Calculated properties

## clean Pt(111) surface, surface Pt atom (bonded to 9 Pt, and to Mo of the adsorbate; 0.1 Å below the adsorbate-free surface's top heavy atom) beside the adsorbed product of the step Mo(CO)6 → Mo(CO)5* + CO*, θ = 0.94 nm⁻²
PBEsol ΔSCF on r2SCAN+rVV10 geometries results
remark: its lab check passed, but had no case like this; the program warned about the relaxation's electronic state; the product may have lower forms
core-level Pt 4f7/2 binding energy (from the Fermi level, calibrated to one measured line): 71.21 eV
core-level Pt 4f7/2 binding-energy shift (relative to the substrate's own line): 0.14 eV